Simulation summary

fluorinated m-HfO$_{2}$($\bar{1}$11) slab with 18.3 F atoms per nm² of surface, Cl atom (bonded to Ta; Cl-Ta 2.29 Å; one of 2 alike) of intact adsorbed TaCl5, coverage 0.76 per nm² by HSE06 ΔSCF on r2SCAN+rVV10 geometries (remark: not checked against measurements; the surface is metastable, as it has a lower form; partly dissociated, with a bond stretched by over 18%; a bond of the surface opens) => E$_{B}$(Cl 2p3/2) minus mean E$_{B}$ of the 5 Cl bonded to Ta in gaseous TaCl$_{5}$ -0.06 eV